DFT results

RPBE on rescaled r2SCAN geometries gives a freestanding 1.3 nm (100) film of SiTi (space group Pnma, orthorhombic) (16 atomic layers, Ti termination top and bottom, bulk-truncated d_12(Ti–Si) = 0.86 Å) a Fermi-level DOS per atom of 0.371 states/(eV atom).
PBE0-D3(BJ)/SMD//B3LYP-D4 with 12 explicit outer waters gives the aqueous equilibrium C6H8O7 ⇌ C6H7O7⁻ + H⁺ (ligand, in any protonation state: citrate) (remark: the method's mean absolute error on like measurements is 1.6 log units) a pKa value at 25 °C of 1.9.
detailed balance with unit sticking on RPBE//rev-vdW-DF2 predicts that cyclo[C(CHCH3)CHCHCHCH] adsorbed on Al-terminated RuAl(100) (remark: the same calculation in rev-vdW-DF2 missed its lab check on binding energies) has a desorption rate constant at 200 °C, log10(k/s⁻¹) of 3.9, a desorption rate constant at 300 °C, log10(k/s⁻¹) of 6.5 and a desorption rate constant at 400 °C, log10(k/s⁻¹) of 8.2.
r2SCAN-D4//ωB97X-D3(BJ) predicts that the gas-phase oxidative addition Ir(MeCp) + CH3OH → IrH(CH3O)(MeCp) (remark: the same calculation in ωB97M-V missed its lab check on activation energies; strong spin-orbit coupling is left out) has an activation enthalpy at 298 K relative to the separated reactants on the triplet surface of -70.9 kJ mol⁻¹.
r2SCAN meta-GGA predicts that migration of the H interstitial in Ta (space group Im-3m, cubic) (at the highest-energy saddle point for 3D diffusion, H coordinated by 5 Ta) has a lower vibrational energy ħω of H perpendicular to the migration path (host atoms fixed) of 164 meV and a higher vibrational energy ħω of H perpendicular to the migration path (host atoms fixed) of 237 meV.
DFT (PBEsol) predicts that a cell of 16 MgO formula units in the NaCl structure with 5 Be substituting for Mg (single quasirandom atomic arrangement, relaxed to σ_ij = 0) (remark: not checked against measurements) has an E − [0.687 E(rs-MgO) + 0.313 E(wz-BeO)] of 321.7 meV per formula unit.
PBEsol + non-self-consistent spin-orbit coupling on rescaled r2SCAN geometries gives a freestanding 0.93 nm (100) film of AlMo3 (space group Pm-3n, cubic) (7-atomic-layer film at 300 K, mixed Al–Mo termination at each surface, current flow along the less conducting <100> direction in the film plane) (remark: not checked against measurements) a Sharvin conductance per unit width with E_F shifted by -0.2 eV of 7.69 G₀/nm, a Sharvin conductance per unit width with E_F shifted by -0.1 eV of 7.72 G₀/nm, a Sharvin conductance per unit width with E_F shifted by +0.1 eV of 6.66 G₀/nm and a Sharvin conductance per unit width with E_F shifted by +0.2 eV of 7.26 G₀/nm.
DFT (PBEsol) predicts that AlN with 8.33% cation-site Sc doping in the layered-hexagonal (h-BN-type) phase, layers held planar (-3% biaxial strain relative to the wurtzite phase's (0001) plane, one Al44Sc4N48 SQS cell) (remark: not checked against measurements) has a relative energy with respect to the wurtzite film of 599.7 meV per formula unit.
harmonic transition-state theory on rev-vdW-DF2 predicts that the surface reaction Rh(CH3CH(CH2)CH3)(CO)2(ads) + H(ads) → Rh(CO)2(ads) + CH3CH(CH3)CH3(ads) on Al/Rh-terminated RhAl(110) (remark: this method missed its lab check on barriers) has a log10 of the forward rate coefficient in s⁻¹ per surface site at 200 °C, for unit coverages of the reactants of 5.6, a log10 of the forward rate coefficient in s⁻¹ per surface site at 300 °C, for unit coverages of the reactants of 6.9, a log10 of the forward rate coefficient in s⁻¹ per surface site at 400 °C, for unit coverages of the reactants of 7.9 and a log10 of the backward rate constant in site⁻¹ s⁻¹ at 300 °C and unit coverages of 0.8.
r2SCAN+rVV10 gives the reaction [CH3O]* + Ru(EtCp)2 → EtCp* + [CH3O]Ru(EtCp) (Ru(EtCp)2 = bis(ethylcyclopentadienyl)ruthenium) at a full inhibitor layer of trimethoxy(propyl)silane (bound by Si(nPr)(OMe)3 → SiC5H13O2* + CH3O*; 1.7 per nm²) on bare (100) face of TiN (simulation cell cross-section 1.78 nm²) (remark: not checked against measurements; from a constrained structure, not a true saddle; its electronic state is in doubt) an activation barrier relative to the adsorbed state of 6.20 eV.
r2SCAN with HSE06 band edges predicts that a Cu-on-Be substitution (Cu_Be) in wurtzite BeO (remark: the carriers may be the host's own; a charge may not be stable; this method missed its lab check) has a most positive thermodynamically stable charge state of 2 e.
HSE06 on r2SCAN+rVV10 geometries predicts that a free-standing (001) slab of monoclinic (P21/c) ZrO2 with 7 cation layers (bare surfaces) (remark: not checked against measurements; the k-mesh can miss a band edge) has an EA (bulk band edge, mean of both faces) of 3.09 eV.
r2SCAN ΔSCF on r2SCAN+rVV10 geometries gives a surface Zn atom (bonded to 3 O, and to C of the adsorbate; 1.1 Å below the adsorbate-free surface's top heavy atom) beside reacted GaMe3 (split into C2H6Ga (on O) and CH3 (on Zn)) on hydroxylated wurtzite ZnO(0001) surface with 5.6 OH per nm² in bridge sites (0.92 nm⁻² coverage) (remark: its lab check passed, but had no case like this; the slab has an unscreened polarization field; the slab's own field lowers the top's lines by roughly 0.2 eV against the substrate's; other products may be lower) a Zn 2p3/2 relative binding energy (substrate line set to zero) of -0.29 eV and an initial-state term of ΔE_B(Zn 2p3/2) relative to the substrate line of -0.07 eV.
HSE06//r2SCAN+rVV10 predicts that a rearranged configuration of a-InGaZnO4 with surface OH after HCl adsorption at 1.7 molecules/nm² (1.16 nm^2 surface supercell) (remark: a rebuilt layer, which a real surface needn't reach; one patch of a glass that a learned potential made) has a vacuum-level shift ΔE_vac from the unmodified surface, with the slab-interior potential as reference of 0.40 eV.
B3LYP-D4/C-PCM predicts that the second saddle point along the reaction path for Mo–O bond rupture by HBr in water-solvated MoO2(OH)-OMoO2OH (cluster model for MoO3) (3 further explicit waters, etchant at 1 mol/L, its parts already together, a path on which the metal first binds the new group; at this point: Mo-O breaks) (remark: the vibrations don't confirm a saddle) has a Mo-O bond distance (bond to the leaving group) of 2.755 Å and a magnitude of the imaginary vibrational frequency of 19 cm^-1.
r2SCAN+rVV10 with PBEsol's Born charges and ε∞ gives rutile TiO2 with 2 Lu for Ti and 1 O vacancy in 8 formula units (lowest arrangement found, stress-free, space group Imm2, the ideal rutile cell's axes a ≤ b, single domain at 0 K and fixed strain) (remark: this method missed its lab check; undoped rutile TiO2 comes out much too soft) a lowest principal value of the static dielectric constant κ of 14.6, a middle eigenvalue of ε_static of 38.4 and an ε_static (largest eigenvalue) of 47.4.
r2SCAN+rVV10 gives free-standing defect-free graphene with one Pd adatom, at 6% biaxial tensile strain (at its adsorption site) an atoms-in-molecules (AIM) charge on Pd of 0.24 e, a Hirshfeld moment on Pd of 0.00 μB, a N↑ − N↓ of 0 μB and a shortest Pd-C distance of 2.11 Å.
DD-PBE0 on HSE06 geometries gives a Ga-on-Al substitution (Ga_Al) in alpha-Al2O3 (space group R-3c, rhombohedral) (charge +1, spin 1/2, about C1 symmetry, nucleus: O with 3 Al at 1.87 to 1.95 Å and 1 Ga at 2.04 Å, 2.67 Å from the atom with the most spin) a ¹⁷O isotropic hyperfine coupling constant of -2.04 MHz, a uniaxial hyperfine constant b of the oxygen-17 nucleus (A∥ = a + 2b) of -4.07 MHz, a ¹⁷O NQCC of 2.52 MHz and a ∫(ρ↑ − ρ↓) dV over the atom's Voronoi cell of 0.020 electrons.
r2SCAN+rVV10 on r2SCAN geometries gives one impact of a neutral 6.8 eV Xe atom on bare Pt(111) (incident at 30° from the normal, on a line that passes 0.68 Å from Pt at the top and 1.95 Å from Pt at the top, slab at 0 K, at the moment of the greatest force on the projectile) (remark: not checked against measurements; one trajectory, not a mean) a potential energy referenced to the undisturbed surface and a distant projectile of 3.79 eV.
LAK on r2SCAN geometries predicts that an H atom (of a hydroxyl; nearest O at 0.985 and 1.76 Å; its O has Zn at 2.03 Å (which has 4 O), In at 2.20 Å (6 O)) at interstitial H (charge -1; as a hydroxyl; nearest metals Zn at 2.4 Å, In at 2.4 Å, In at 2.8 Å, Zn at 3.0 Å and In at 3.0 Å) in amorphous InZnO_x (In/Zn = 1/2) (remark: such values missed their lab check, which had only other elements; a learned potential made the glass; it may ionize in a larger cell; metals trap two of the electrons, and in HSE06 such forms are almost never as stable as charge +1) has a ²H C_Q of 0.228 MHz and an electric field gradient asymmetry parameter of 0.12.
transition-state theory on r2SCAN+rVV10 predicts that the reaction OH* + MeSH → SMe* + H2O (MeSH = methanethiol) on amorphous SiO2 with 4.1 OH per 100 Å² of surface (10 Pa gas pressure, 1.45 nm² cell) (remark: this method missed its lab check on sticking probabilities; one patch of a glass that a learned potential made; the adsorbed and transition states count from slightly different forms of the surface; the reference surface relaxed to a lower form; the slab has a lower form) has an Arrhenius activation energy at 250 °C, relative to the adsorbed state of 1.66 eV, a log10 of the prefactor of the reaction from the adsorbed state in s⁻¹ at 250 °C of 10.8 and a common logarithm of the forward reaction rate coefficient (per second, from the adsorbed state) at 250 °C of -5.2.
rev-vdW-DF2 gives Ni_Pd in Pd(100) (site depth 1.9 Å) (remark: this method missed its lab check on pure metals; reference state: magnetic, but relaxed without spin) a segregation energy relative to the equivalent site 3.9 Å below the surface (negative if this site is favored) of 0.05 eV.
r2SCAN meta-GGA gives Mo diffusion via vacancies in Cu (space group Fm-3m, cubic) (Cu-site substitutional–vacancy pair, vacancy also on the Cu site) (remark: this method missed its lab check on differences between solutes) an intrinsic diffusion activation energy (equilibrium vacancies) of 1.96 eV and an E_a for diffusion at constant c_v of 0.80 eV.
RPBE//PBE0-D3(BJ) predicts that the gas-phase reaction Al(hfac)(CH3)2 → Al(CF2C(O)CHC(CF3)O)(CH3) + CH3F (hfac: hexafluoroacetylacetonate) (remark: not checked against measurements) has a molar enthalpy of reaction at 298 K of 113.7 kJ mol⁻¹.
rev-vdW-DF2//r2SCAN+rVV10 gives the reaction SiH2Cl* → SiH2* + Cl* (decomposition of an adsorbed fragment; the group's Cl moves to a surface Si atom that is three or more bonds from its site, and its Si atom bonds to a surface Si atom that is two bonds from its site) at the two atoms of one dimer (Si-SiH2Cl and Si-Cl) on otherwise clean Si(001)-2×1, with one Ge atom in the nearest like top site that isn't bonded to the site (2.36 nm² cell) (remark: not checked against measurements; the path was followed in a higher electronic state) an energy of reaction of -0.40 eV.
r2SCAN meta-GGA predicts that a defect pair of a C-on-B substitution and a C-on-B substitution (C_B–C_B) in BN (space group F-43m, cubic) (charge +1, Cs symmetry, atom: the defect's C with the shorter distance to its nearest N, with 4 N as neighbours) has an ω_E (stiffest axis, all other atoms clamped) of 1000 cm^-1, a second-highest vibrational wavenumber from the single-atom partial Hessian (all other atoms frozen) of 922 cm^-1 and a single-atom vibrational frequency in the softest direction with all other atoms frozen of 895 cm^-1.
r2SCAN-D4/SMD//B3LYP-D4 predicts that the aqueous cleavage of the Ga-O bond of Ga(OH)F(H2O)-OGa(OH)2(H2O) (a cluster model of Ga2O3) by HF with H3O⁺ (3 further explicit waters, etchant at 1 mol/L, its parts already together, an alternative to the lowest path found, a path on which the metal first binds the new group) (remark: this method missed its lab check; the metal has fewer neighbors than in many solids, so may react far more easily than its film; the metal may hold too few waters; ωB97M-V's barriers on metals are below measured ones; forms with a further bridge, which can be much lower, were left out) has a Gibbs free energy of activation ΔG‡ at 25 °C for the greatest climb from the reactants or any previously reached minimum of 43.2 kJ mol⁻¹.
RPBE on PBEsol geometries predicts that the 71° mixed dislocation with Burgers vector 1/2⟨111⟩ in Mo (space group Im-3m, cubic) (Burgers vector b = 1/2⟨111⟩, line direction ξ = ⟨111⟩, glide on (110), dipole supercell, d_core–core = 22 Å) (remark: not checked against measurements) has a line energy of the dislocation, sum of core energy and elastic strain energy of 1.474 eV/Å.
r2SCAN+rVV10 predicts that a free-standing brookite TiO2 nanosheet with (001) faces and 7 cation layers (indices based on a 9.2 × 5.4 × 5.1 Å unit cell, bare surfaces) (remark: not checked against measurements; the k-mesh can miss a band edge) has an EA (bulk band edge, mean of both faces) of 4.76 eV.
r2SCAN+rVV10 predicts that K single atom + V_Se(top) in free-standing 1T-PtSe2 monolayer (at the site where it settles coming from above) has an atoms-in-molecules (AIM) charge on K of 0.87 e, a Hirshfeld moment on K of 0.01 μB, a N↑ − N↓ of 1 μB and a shortest K-Pt distance of 3.39 Å.
r2SCAN meta-GGA gives Fe_Al at the ISF on the (111) plane in AlSb (space group F-43m, cubic) (net charge 0 e) (remark: not checked against measurements) an E_seg at the site nearest the fault plane, negative for binding of -0.010 eV, a minimum segregation energy among sites near the fault, negative if attractive of -0.015 eV and a change in fault energy per 1% of sites, estimated for a dilute random solid solution of -0.3 mJ/m².
r2SCAN with spin–orbit coupling + Boltzmann transport predicts that In3Ni2 (space group P-3m1, trigonal) (remark: the same calculation in r2SCAN missed its lab check) has an a-axis phonon-limited resistivity at 373 K of 8.29 μΩ·cm, an electrical resistivity due to phonon scattering at 373 K, current along c of 12.4 μΩ·cm and a direction-averaged phonon-limited resistivity at 373 K of 9.31 μΩ·cm.